F-43m ZnSe(100) on F-43m GaP(100), fit 2 by r2SCAN+rVV10 -> valence band lineup (film measured from the substrate) -0.04 eV